DFT results

## clean tungsten (110) surface, reaction MoO2Cl2 → MoO2Cl2* (between the inhibitors) at a full inhibitor layer of ethanol (bound by EtOH → C2H5O* + ½ H2; 6.7 per nm²), less one molecule per cell,, 1.48 nm² supercell
optB88-vdW//r2SCAN+rVV10 results
remark: not checked against measurements; other bonds change too; the inhibitors move aside, over an unknown barrier; the reference layer relaxed to a lower form
adsorbed-product state energy with respect to the isolated reactants: -3.80 eV

## a-SiO₂ (4.1 OH/nm²), reaction O-[C3H9Si]* + Ir(MeCp)(chd) → O-Ir(chd)* + [C3H9Si]MeCp (Ir(MeCp)(chd) = (1,3-cyclohexadiene)(methylcyclopentadienyl)iridium) at a full inhibitor layer of (dimethylamino)trimethylsilane (bound by SiMe3(NMe2) + H* → SiC3H9* + C2H7N; 2.8 per nm²), 1.45 nm² supercell
r2SCAN+rVV10 results
remark: not checked against measurements; from a constrained structure, not a true saddle; one patch of a glass that a learned potential made; the slab has a lower form
apparent barrier (transition state vs. separated reactants): 3.89 eV
activation barrier from the adsorbed state: 4.51 eV

## clean TiN(100) surface, reaction Mo(cht)(CO)3 → Mo(cht)(CO)2* + CO* (and then CO leaves to the gas; Mo(cht)(CO)3 = tricarbonyl(cycloheptatriene)molybdenum) at a full inhibitor layer of ethanol (bound by EtOH → C2H5O* + ½ H2; 6.7 per nm²), less one molecule per cell,, surface cell area 1.78 nm², p = 10 Pa
transition-state theory on optB88-vdW//r2SCAN+rVV10 results
remark: not checked against measurements; from a constrained structure, not a true saddle; with estimated vibrations
Arrhenius activation energy of the reaction from the adsorbed state at 250 °C: 1.76 eV
log10 of the first-order rate constant for reaction of the adsorbed species, in s⁻¹, at 250 °C: -6.1
log10 of the rate constant of the reverse reaction in s⁻¹ at 250 °C: 6.9
log10 of the reaction probability at 250 °C: -17.2

## clean ruthenium (0001) surface, reaction Mn(EtCp)2 → C14H17Mn* + H* (by C-H scission; Mn(EtCp)2 = bis(ethylcyclopentadienyl)manganese), surface cell area 1.01 nm², p = 10 Pa
transition-state theory on r2SCAN+rVV10 results
remark: this method missed its lab check on sticking probabilities; crowded by its periodic images; other bonds change too
log10 of the rate constant of the reverse reaction in s⁻¹ at 250 °C: 3.2

## bare Cu(111), reaction C4H9S* + H2O → Et2S + OH* at a full inhibitor layer of diethyl sulfide (bound by Et2S → C4H9S* + ½ H2; 2.7 per nm²), 1.48 nm² cell, gas at 10 Pa
transition-state theory on r2SCAN+rVV10 results
remark: this method missed its lab check on layers' densities and losses
log10 of the net rate per site in s⁻¹ at 150 °C, ignoring competing reactions: -0.5
log10 of the net rate per site in s⁻¹ at 250 °C, ignoring competing reactions: -0.2
log10 of the net rate per site in s⁻¹ at 350 °C, ignoring competing reactions: 0.0
log10 of the net rate per site in s⁻¹ at 450 °C, ignoring competing reactions: 0.2

## θ-TaN(0001), with a full layer of NH in the places of the next N, Mo(CO)6 adsorbed, 0.89 nm² cell
transition-state theory on optB88-vdW//r2SCAN+rVV10 results
remark: not checked against measurements; its electronic state is in doubt
base-10 logarithm of the rate constant for desorption of the intact molecule in s⁻¹ at 150 °C: 11.5
base-10 logarithm of the rate constant for desorption of the intact molecule in s⁻¹ at 250 °C: 12.5

## hydroxylated m-HfO₂(1̄11) (2.3 terminal OH/nm², 2.3 bridging OH/nm²), bis(ethylcyclopentadienyl)ruthenium adsorbed on a full inhibitor layer of (dimethylamino)trimethylsilane (bound by SiMe3(NMe2) + H* → SiC3H9* + C2H7N; 3.1 per nm²), less one molecule per cell,, 1.31 nm² supercell
optB88-vdW//r2SCAN+rVV10 results
remark: not checked against measurements; the reference layer relaxed to a lower form
molecular ΔE_ads (negative for binding): -0.83 eV

## disordered RuO₂/Ru(0001) with 3.8 OH nm⁻², a stand-in for ruthenium's native oxide, reaction O-H* + Hf(NMe2)4 → O-Hf(NMe2)3* + HNMe2 (Hf(NMe2)4 = tetrakis(dimethylamido)hafnium) at a full inhibitor layer of acetylacetone (enol) (bound by Hacac + OH* → C5H7O2* + H2O; 2.5 per nm²), less one molecule per cell,, 1.57 nm² supercell
optB88-vdW//r2SCAN+rVV10 results
remark: not checked against measurements; its electronic state is in doubt; one patch of a glass that a learned potential made; other bonds change too
adsorbed-product state energy with respect to the isolated reactants: -2.82 eV
net reaction energy with reactants and products at infinite separation: -3.22 eV

## native oxide of Co metal (wurtzite CoO(0001) model, 5.7 bridging OH groups per nm²), reaction C3H9OSi* + H2 → C3H10OSi + H* at a full inhibitor layer of (dimethylamino)trimethylsilane (bound by SiMe3(NMe2) + H* → SiC3H9* + C2H7N; 2.8 per nm²), surface cell area 1.40 nm², p = 10 Pa
transition-state theory on r2SCAN+rVV10 results
remark: this method missed its lab check on layers' densities and losses
log10 of the rate constant of the reverse reaction in s⁻¹ at 250 °C: 12.2
Arrhenius activation energy for desorption of the gaseous product at 250 °C: 0.99 eV
log10(A_des / s⁻¹) for the gaseous product at 250 °C: 18.2
log10 of the desorption rate constant of the gaseous product in s⁻¹ at 250 °C: 8.6
log10 of the reaction probability at 250 °C: -12.9

## rutile SnO₂(110) bearing 4.7 on-top (terminal) OH and 4.7 bridging OH per square nanometre, reaction O-[C3H9Si]* + MoO2Cl2 → O-MoO2Cl* + [C3H9Si]Cl at a full inhibitor layer of (dimethylamino)trimethylsilane (bound by SiMe3(NMe2) + H* → SiC3H9* + C2H7N; 2.3 per nm²), 1.29 nm² supercell
HSE06-D3(BJ)//r2SCAN+rVV10 results
remark: not checked against measurements; sensitive to the slab's thickness
adsorbed-product state energy with respect to the isolated reactants: -0.66 eV
net reaction energy with reactants and products at infinite separation: -0.17 eV

## amorphous Si₃N₄ surface with 4.3 NH₂ nm⁻² and 4.3 NH nm⁻², reaction [C8H17O3P]H* + MoO2Cl2 → [C8H17O3P]MoO2Cl* + HCl at a full inhibitor layer of octylphosphonic acid (bound by OctPO3H2 + NH2* → PC8H18O3* + NH3; 4.3 per nm²), less one molecule per cell,, 1.16 nm² supercell
optB88-vdW//r2SCAN+rVV10 results
remark: not checked against measurements; an unconfirmed saddle; its edge-sharing tetrahedra may be unusually reactive; one patch of a glass that a learned potential made; the reference layer relaxed to a lower form; the slab has a lower form
apparent barrier (transition state vs. separated reactants): -0.06 eV
activation barrier from the adsorbed state: 0.60 eV